Simulation summary

[ωB97M(2)//PBE0-D3(BJ)] gas-phase reaction Si3H8 + NH3 → SiH(SiH3)2(NH2) + H2: reaction enthalpy at 298 K = -20.9 kJ/mol
[HSE06 hybrid DFT] alpha-alumina (space group R-3c, No. 167), point defect Ge_i, at the lowest point of the migration energy curve (remark: not checked against measurements): relaxation volume (charge 0) = 30.6 Å³
[HSE06 hybrid DFT] monoclinic HfO2 (space group P21/c), C on O's site next to interstitial Li, in its lowest form at each charge (remark: not checked against measurements): transition level above valence band (+1/0) = 2.65 eV, pressure coefficient of the transition level's height above the valence band (+1/0) = -17 meV/GPa, pressure coefficient of the transition level's depth below the conduction band (+1/0) = 17 meV/GPa
[PBEsol on r2SCAN+rVV10 geometries] substitutional N atom occupying the O site at the (11-20) wall between 180° domains in R3c LiNbO3, Y-wall, charge state -1, defect site (0.875, 0.25, 0.625) in rhombohedral coordinates of the non-polar reference structure, 82 Å² wall area per defect (remark: not checked against measurements; uncorrected for its images' field, which can attract the wall): barrier for the wall to step through the defect (easier direction) = 0.167 eV, barrier for the wall to step through the defect (harder direction) = 0.168 eV, highest overall climb for the wall to pass the defect (easier direction) = 0.246 eV, highest overall climb for the wall to pass the defect (harder direction) = 0.248 eV
[r2SCAN meta-GGA] amorphous InGaZnO_x (In/Ga/Zn molar ratio 4/1/1), In atom (neighbours O at 2.05, 2.12, 2.14 and 2.32 Å; nearest metal Zn at 3.21 Å; 1.99 Å from the defect) with the most spin in its sphere at an O vacancy (charge +1; the missing O was bonded to 3 In and 1 Zn; nearest metals In at 2.0 Å, In at 2.3 Å, Zn at 2.4 Å, In at 2.4 Å and Zn at 3.2 Å) (remark: not checked against measurements; a learned potential made the glass; it may ionize in a larger cell; this method's Ga and In couplings were 30 to 70% too small in two measured radicals; the isotropic part lacks core polarization; this form is never the stable one in HSE06): isotropic ¹¹⁵In hyperfine coupling = 2620 MHz, principal ¹¹⁵In hyperfine value (smallest in size) = 2548 MHz, principal ¹¹⁵In hyperfine value (middle in size) = 2551 MHz, principal ¹¹⁵In hyperfine value (largest in size) = 2760 MHz
[B3LYP-D4/C-PCM] first transition state in the aqueous cleavage of the Si-As bond of Si(OH)3-AsH2 (a cluster model of arsenic-doped silicon) by HF, 3 further explicit waters, etchant at 1 mol/L, associative path; at this point: Si-F forms: Si-As distance (bond to the leaving group) = 2.373 Å, magnitude of the imaginary frequency = 168 cm-1, Si-F distance (forming bond) = 2.235 Å, angle between the forming bond and the bond to the leaving group = 79 degrees
[HISS] silicon, nearest-neighbor H_i–Sn_Si pair, spin state with total moment 0 μB for defect charge +1 and 1 μB for defect charge 0, metastable form of the defect at charge +1 (remark: one charge is never the lowest (negative U); such barriers missed their lab check, and real ones can be far lower): classical capture barrier from the configuration-coordinate curves (hole capture at charge 0) = 0.02 eV, Marcus capture barrier (hole capture at charge 0) = 0.00 eV
[GGA-PBEsol] hydrogen-terminated Si-face 4H-SiC(0001) surface (one H on each surface Si), band of the bend of SiH bonded to three C (8 modes per cell) at the reacting site after the step Si-H* + HfCl4 → Si-HfCl3* + HCl, 1.0 nm² surface cell (remark: the product may have lower forms; less sure, as it couples to atoms that were held): harmonic wavenumber (intensity-weighted mean) = 743 cm-1
[RPBE//rev-vdW-DF2] Al–F bond cleavage in Al(CH3CH(CH2)CH3)F* to give Al(CH3CH(CH2)CH3)* and F* on Al-terminated Al3Ti(110) (remark: this method puts whole depositions too far uphill): reaction energy (each species adsorbed separately) = 0.39 eV
[r2SCAN ΔSCF on r2SCAN+rVV10 geometries] Ru(0001), with a quarter layer of O in hcp hollows (2×2), Cl atom (in Cl4Si2; bonded to Si; one of 2 alike) of reacted Si2Cl6 (split into Cl4Si2 (on O and Ru) and 2 × Cl (on Ru)), coverage 0.99 per nm² (remark: not checked against measurements; other products may be lower): core-level Cl 2p3/2 binding-energy shift (relative to Cl bonded to Si in gaseous Si2Cl6, after adding the adsorbate-free surface's work function) = -2.52 eV, initial-state part of the Cl 2p3/2 shift (relative to Cl bonded to Si in gaseous Si2Cl6, after adding the adsorbate-free surface's work function) = -0.37 eV, final-state (screening) part of the Cl 2p3/2 shift (relative to Cl bonded to Si in gaseous Si2Cl6, after adding the adsorbate-free surface's work function) = -2.15 eV
[scalar-relativistic ωB97M-V] an isolated pair of neutral Si atoms, lowest electronic state found, head-on collision, by centre-of-mass energy (remark: not checked against measurements): distance of closest approach (at 1000 eV) = 0.3921 Å, distance of closest approach (at 3000 eV) = 0.2386 Å
[optB88-vdW//rev-vdW-DF2] Pt3I8 (space group P41212, No. 92) (remark: not checked against measurements): harmonic enthalpy of formation at 298 K (from solid Pt and I2 gas at 1 bar) = -0.459 eV/atom
[r2SCAN meta-GGA] alpha-quartz SiO2 (space group P3221), Hf on Si's site next to interstitial H, net spin 1 μB at charge 0 and 0 μB at charge -1, in a metastable form at charge 0 (remark: one charge is never the lowest (negative U)): mass-weighted displacement ΔQ between the charge states (0/-1) = 4.58 amu^½ Å, largest displacement of an atom between the charge states (0/-1) = 1.02 Å
[HSE06 (relaxed in HSE06) + transition-state theory with r2SCAN prefactors] an O vacancy in amorphous InGaZnO4 of low density (5.24 g/cm³), 168-atom sample no. 8 (remark: a learned potential made the glass; not checked against measurements): log10 of the defect's diffusivity in cm²/s (charge +2, at 100 °C) = -24.2, log10 of the defect's diffusivity in cm²/s (charge +2, at 200 °C) = -19.3, log10 of the defect's diffusivity in cm²/s (charge +2, at 300 °C) = -16.1, log10 of the defect's diffusivity in cm²/s (charge +2, at 400 °C) = -13.8
[RPBE//rev-vdW-DF2] cyclo[C(CHCH)CHCHCHCH] adsorbed on Ir(211) (remark: the same calculation in rev-vdW-DF2 missed its lab check): formation energy (against CH4(g) and H2(g)) = 7.98 eV
[scalar-relativistic r2SCAN] He–Ge pair (neutral atoms, isolated), lowest-lying electronic state obtained: highest occupied orbital energy (1.3 Å apart) = -4.88 eV, highest occupied orbital energy (1.4 Å apart) = -4.79 eV, highest occupied orbital energy (1.5 Å apart) = -4.73 eV, highest occupied orbital energy (1.6 Å apart) = -4.68 eV, highest occupied orbital energy (1.8 Å apart) = -4.64 eV, highest occupied orbital energy (2 Å apart) = -4.63 eV
[ωB97M-V/SMD//B3LYP-D4 with 12 explicit outer waters and a learned potential's vibrations] aqueous conversion of [MoO2(HPO4)(OH)(H2O)2]⁻ (octahedral, singlet, ligand bound by 1 phosphoryl O, protonated at phosphoryl O) to [MoO2(HPO4)(OH)(H2O)]⁻ (octahedral, singlet, ligand bound by 2 phosphoryl O, protonated at phosphoryl O), balanced by liquid water; ligand, in any protonation state: phosphate (remark: not checked against measurements; unsure by about 10 kJ/mol): standard Gibbs energy change at 25 °C = 14.0 kJ/mol
[r2SCAN (VASP)] gallium arsenide (space group F-43m, No. 216), substitutional Zr on the Ga site at the (111) intrinsic stacking fault, in the q = +1 charge state: Bader charge of Zr (on the site nearest the fault plane) = 1.7 e, shortest Zr-As distance (on the site nearest the fault plane) = 2.597 Å, displacement of Zr off its site (on the site nearest the fault plane) = 0.06 Å, Bader charge of Zr (far from the fault) = 1.7 e, shortest Zr-As distance (far from the fault) = 2.593 Å, displacement of Zr off its site (far from the fault) = 0.01 Å
[RPBE//r2SCAN+rVV10] initially unpassivated copper (100) surface with nitrogen adsorbed to an areal density of 15.8 atoms/nm², reaction NH3(g) → N(surface) + 3/2 H2(g), 1.01 nm² supercell (remark: r2SCAN+rVV10 missed its lab check; a rebuilt layer, which a real surface needn't reach): mean reaction energy (from zero up to this coverage) = 2.14 eV
[r2SCAN+rVV10] TiN(100) (clean surface), TiCl4 adsorbed on a full inhibitor layer of acetylacetone (enol) (bound by Hacac → C5H7O2* + ½ H2; 3.4 per nm²), less one molecule per cell,, surface cell area 1.78 nm² (remark: not checked against measurements; it binds more strongly between the inhibitors; the adsorbed precursor is ionized, so this holds only at about one per cell): molecular adsorption energy (negative if bound) = -0.99 eV
[rev-vdW-DF2//r2SCAN+rVV10] amorphous Si3N4 with 4.3×10¹⁴ cm⁻² NH2 and 4.3×10¹⁴ cm⁻² NH, dichlorobis(cyclopentadienyl)hafnium adsorbed on a full inhibitor layer of acetic acid (bound by AcOH + NH2* → C2H3O2* + NH3; 4.3 per nm²), less one molecule per cell,, surface cell area 1.16 nm² (remark: not checked against measurements; one patch of a glass that a learned potential made; the slab has a lower form): molecular adsorption energy (negative if bound) = -0.93 eV
[r2SCAN+rVV10] single Ti atom on free-standing monolayer 1H-WSe2 with a V_WSe6 vacancy complex (one W and its six Se neighbours missing), relaxed adsorption geometry: Bader charge of Ti = 1.36 e, Hirshfeld moment of Ti = 0.07 μB, net spin moment = 2 μB, shortest Ti-Se distance = 2.50 Å, shortest Ti-W distance = 2.93 Å
[ωB97M-V without VV10//ωB97X-D3(BJ)] gaseous TaFCl3, name: trichlorofluorotantalum: dipole moment = 0.32 D
[HSE06 on r2SCAN geometries] amorphous In-Ga-O with In:Ga = 1:5, Ga atom (bonded to 6 O; 3.63 Å from the defect) at an O vacancy (charge 0; the missing O was bonded to 1 In and 3 Ga; nearest metals Ga at 1.3 Å, In at 2.2 Å, Ga at 2.4 Å, Ga at 3.0 Å and In at 3.5 Å) (remark: such values missed their lab check; a learned potential made the glass): quadrupole coupling C_Q of ⁷¹Ga = -11.0 MHz